Simulation summary

amorphous In-Ga oxide (In:Ga = 2:1), In atom (neighbours O at 2.10, 2.10, 2.12, 2.24 and 2.26 Å; nearest metal Ga at 3.18 Å; 2.59 Å from the defect) at interstitial H (charge +1; as a hydroxyl; nearest metals In at 2.6 Å, In at 2.6 Å, In at 2.8 Å, Ga at 2.8 Å and Ga at 3.0 Å) by r²SCAN (remark: such values missed their lab check, which had only other elements; a learned potential made the glass) → ¹¹⁵In quadrupolar coupling constant C_Q -217 MHz, EFG asymmetry parameter η 0.23
AlN, Mg-Ge pair (MgAl–GeAl), charge -1, spin 1/2, about C1 symmetry, nucleus: N with 3 Al at 1.87 to 1.89 Å and 1 Ge at 1.99 Å, 1.99 Å from the atom with the most spin by PBEsol on HSE06 geometries (remark: this charge is never the stable one) → isotropic hyperfine parameter A_iso of ¹⁴N 72.1 MHz, dipolar hyperfine coupling T of ¹⁴N (A∥ = A_iso + 2T) 5.40 MHz, ¹⁴N NQCC 1.53 MHz, Voronoi atomic spin population ρ 0.131 electrons
additional lanthanum atom in the amorphous Y2Si2O7 matrix, EF − E_VBM = Eg/2 by r²SCAN (remark: not checked against measurements; a learned potential made the glass) → charge state with the lowest formation energy 3 e
amorphous oxide with a metal composition of In:Ga:Zn = 2:3:1, Zn atom (bonded to 5 O; to 4 O without the defect; 2.40 Å from the defect) at interstitial H (charge -1; as a hydroxyl; nearest metals Zn at 2.4 Å, In at 2.5 Å, In at 2.5 Å, Ga at 2.7 Å and Ga at 2.7 Å) by r²SCAN (remark: not checked against measurements; a learned potential made the glass; metals trap two of the electrons, and in HSE06 such forms are almost never as stable as charge +1; without the cell's charged background, about 0.2 eV higher per unit of positive charge; with the core hole its sign may differ) → Zn 1s binding energy shift in the initial-state approximation, relative to the Zn mean in the pristine film -0.47 eV, initial-state Zn 1s core-level binding energy shift relative to the same atom in the defect-free structure -0.30 eV
Al (#225), N-S pair, with N interstitial and S substituting off-center for Al,, 108-site supercell, pair separation 3.49 Å, 1 common host neighbor, N coordinated by 4 Al and S by 3 Al by PBEsol on rescaled r2SCAN geometries (remark: not checked against measurements; may include binding to the vacancy beside S) → binding energy (positive for attraction) 0.087 eV
fluorinated m-ZrO2(-111), F areal density 18.0 × 10¹⁴ cm⁻², reaction ZrBr2* + 2 F* → Zr vacancy + ZrF2Br2(g) at a top Zr atom (originally bonded to 6 F; already out on the surface, 6.4 Å from its lattice site), 1.33 nm² cell of a rebuilt version of the surface by r2SCAN+rVV10 (remark: not checked against measurements; the surface has many rebuilt forms, and lower ones may exist; the surface is metastable, as it has a lower form) → energy required for desorption of the etch product 2.62 eV
surface reaction SiF2CH3* → CH3* + SiF2* on the Si termination of HfSi(210) indexed with b < c < a by harmonic transition-state theory on RPBE//rev-vdW-DF2 → log10 of the forward rate constant in s⁻¹ at 200 °C 2.1, log10 of the forward rate constant in s⁻¹ at 300 °C 4.0, log10 of the forward rate constant in s⁻¹ at 400 °C 5.4, log10 of the site-normalized backward rate constant in s⁻¹ at unit coverages, 300 °C 12.3
gas-phase ligand exchange between Al(C2H5)(CH3)Cl and Zn(C2H5)2 to form Al(C2H5)2Cl and Zn(C2H5)(CH3) by ωB97M-V//ωB97X-D3(BJ) (remark: not checked against measurements; the saddle lies below the separated products) → enthalpy of activation at 298 K (singlet pathway, from separated reactants) -55.7 kJ/mol
4H-SiC, Ti-Ga pair (TiSi–GaSi), 4H polytype, charge 0, spin 1/2, on the hexagonal site of Si and the quasi-cubic site of Si, about Cs symmetry, nucleus: Si with 4 C at 1.88 to 1.90 Å, 1.88 Å from the atom with the most spin, mean of 2 alike by HSE06 (remark: probably depends on the cell's size) → Voronoi atomic spin population ρ 0.010 electrons, atomic s spin population ρs (PAW sphere) -0.002 electrons, p contribution to the site's PAW-sphere spin magnetisation 0.004 electrons, atomic d spin population ρd (PAW sphere) 0.009 electrons
cleavage of the Si-N bond in SiF3-NHSiH3 (a Si3N4 model cluster) by aqueous F⁻, 4 additional explicit H₂O, etchant at 1 mol L⁻¹, associative reaction path by ωB97M-V/SMD//B3LYP-D4 (remark: this method missed its lab check) → IM3 adduct electronic energy (vs. free reactants) -134.3 kJ/mol, electronic energy of the fourth saddle point (Si–N dissociation step) relative to the separated-reactant asymptote -103.6 kJ/mol, electronic energy of the product complex relative to the isolated reactants -120.8 kJ/mol
the reaction SiI2OCH(CH3)2* → CH3CH(CH3)O* + SiI2* on Si/Ti-terminated Ti5Si3(0001) by harmonic transition-state theory on optB88-vdW//rev-vdW-DF2 (remark: the same calculation in rev-vdW-DF2 missed its lab check on barriers; the program warned about an electronic state; the saddle has no imaginary mode on a rigid slab) → log10 of the forward rate constant in s⁻¹ at 200 °C 3.0, log10 of the forward rate constant in s⁻¹ at 300 °C 4.8, log10 of the forward rate constant in s⁻¹ at 400 °C 6.0, log10 of the site-normalized backward rate constant in s⁻¹ at unit coverages, 300 °C -5.5
amorphous oxide with a metal composition of In:Ga:Zn = 1:2:1, O atom (bonded to 2 Ga and 1 Zn; 3.23 Å from the defect) at an O vacancy holding two H (charge +2; as one H on metal and a hydroxyl; the missing O was bonded to 2 Ga and 1 Zn; nearest metals Ga at 1.6 Å, Zn at 2.7 Å, Ga at 2.8 Å, Ga at 2.8 Å and Ga at 3.1 Å) by r²SCAN (remark: such values missed their lab check; a learned potential made the glass) → ¹⁷O quadrupole coupling constant (C_Q) 5.47 MHz, EFG asymmetry parameter η 0.57
amorphous oxide with a metal composition of In:Ga:Zn = 1:3:2, In atom (neighbours O at 2.05, 2.11, 2.13 and 2.22 Å; nearest metal Ga at 3.11 Å; 2.06 Å from the defect) at an O vacancy with one H 2.4 Å away (charge 0; as H on metal; the missing O was bonded to 2 In, 1 Ga and 1 Zn; the metals nearest to the vacant site are In at 2.0 Å, In at 2.1 Å, Ga at 2.2 Å, Zn at 2.5 Å and Zn at 3.6 Å) by LAK on r2SCAN geometries (remark: not checked against measurements; a learned potential made the glass; the isotropic part lacks core polarization; this form is never the stable one in HSE06) → A_iso(¹¹⁵In) 638 MHz, smallest-magnitude eigenvalue of the In-115 hyperfine matrix 610 MHz, ¹¹⁵In hyperfine interaction along the principal axis of second-strongest coupling 612 MHz, principal hyperfine parameter Aii of ¹¹⁵In (largest in magnitude) 691 MHz
amorphous oxide with a metal composition of In:Ga:Zn = 3:2:1, Zn atom (bonded to 5 O; 2.64 Å from the defect) at an O vacancy holding one H (charge -1; as H on metal; the missing O was bonded to 1 In, 2 Ga and 1 Zn; nearest metals Ga at 1.8 Å, In at 1.9 Å, Ga at 2.3 Å, Zn at 2.3 Å and Ga at 3.5 Å) by HSE06 on r2SCAN geometries (remark: such values missed their lab check; a learned potential made the glass; metals trap two of the electrons, and in HSE06 such forms are almost never as stable as charge +1) → QCC C_Q for Zn-67 13.7 MHz
Pca2₁ HfO2 with 6.25% Y on cation sites, compensated by vacancies on 1.56% of O sites, (111) epitaxial film, biaxial strain of -2%, alloy modelled by one Hf30Y2O63 SQS, spatially uniform switching via a tetragonal structure by PBEsol (remark: the same calculation in r2SCAN+rVV10 missed its lab check; real films switch at far lower fields) → Ec (intrinsic, max. path slope, forward) 11.7 MV/cm, intrinsic coercive field for backward switching, from the steepest slope of the energy path 10.3 MV/cm
α-cristobalite SiO2(101) slab with a surface F density of 4.9 atoms/nm², intact adsorbed SiMe2(NMe2)2, surface coverage 0.61 nm⁻² by r2SCAN on r2SCAN+rVV10 geometries → ΔE_vac (adsorbate-covered minus adsorbate-free surface) -1.19 eV
homogeneous gas-phase step Ir(Me-amd)(CO)2 + NH2 ⟶ Ir(CH3NC(CH2)NCH3)(CO)2 + NH3, with Me-amd = N,N'-dimethylacetamidinate, Me-amd: N,N'-dimethylacetamidinate by r2SCAN-D4//ωB97X-D3(BJ) (remark: the same calculation in ωB97M-V missed its lab check on activation energies) → enthalpy barrier at 298 K with respect to the free reactants on the doublet potential energy surface 2.7 kJ/mol
A-type La2O3, Y-N pair (YLa–NO), charge 0, spin 1/2, on the O site with 6 La at a mean 2.73 Å, about Cs symmetry, nucleus: O with 4 La at 2.36 to 2.45 Å, 5.01 Å from the atom with the most spin, mean of 2 alike by DD-PBE0 on HSE06 geometries → ¹⁷O isotropic hyperfine coupling constant -2.22 MHz, A_dip(¹⁷O) (A∥ = A_iso + 2A_dip) -1.15 MHz, ¹⁷O nuclear quadrupole coupling e²Qq/h -0.54 MHz, Voronoi atomic spin population ρ 0.006 electrons
adsorbate-free (1-102) surface of alpha-phase Al2O3, etch step CF3I(g) → CF3 (on 1 Al and 1 O) + I (on 2 Al) (CF3I breaking its C-I bond), 1.22 nm² slab model by HSE06-D3(BJ)//r2SCAN+rVV10 (remark: not checked against measurements) → Ea (from the adsorbed state) 2.04 eV, TS energy relative to isolated reactants 1.25 eV, reverse barrier 3.34 eV, overall Ea (max. rise from any state to a later state) 2.04 eV
S-doped wurtzite ZnO (4.17% anion substitution), homogeneous ferroelectric switching via the layered hexagonal (h-BN-like) state, Zn48O46S2 supercell, zero external stress by PBEsol (remark: the same calculation in r2SCAN+rVV10 missed its lab check; real films switch at far lower fields) → Ec (intrinsic, max. path slope, forward) 21.2 MV/cm, intrinsic coercive field for backward switching, from the steepest slope of the energy path 21.2 MV/cm
the gas-phase dissociative ionization e⁻ + TiCl3(Me-amd) → TiCl3 + Me-amd⁺ (rearranged) + 2 e⁻, Me-amd: N,N'-dimethylacetamidinato by ωB97M-V//ωB97X-D3(BJ) (remark: not checked against measurements) → thermochemical reaction threshold ΔE(0 K) 11.53 eV
antipolar o-Hf0.5Zr0.5O2 (Pbca) with 6.25% Ag cation substitution compensated by 4.69% vacancies on the O sublattice, zero external stress, random alloy modelled by one Hf15Zr15Ag2O61 SQS by r2SCAN+rVV10 → effective coordination number (ECN) of O 3.3, average bond length of O 2.130 Å
2H-WS2 (P63/mmc), vacancy of W next to interstitial H, 2H polytype, at the measured lattice, charge -1, Cs symmetry by RPBE (remark: the ground state's spin is unsure) → length of the defect's H-S bond 1.361 Å
bare wurtzite ZnO(10-10), ordered monolayer of the carboxylic acid C8H8O2 (R-COOH → RCOO* + H*, R = benzyl, H* on a surface anion), 2.39 molecules per nm², 2 per cell by optB88-vdW on rev-vdW-DF2 geometries (remark: this kind of calculation missed its lab check; such changes were mostly too negative) → ΔWF upon coating (vacuum-level offset, band bending not included) -1.14 eV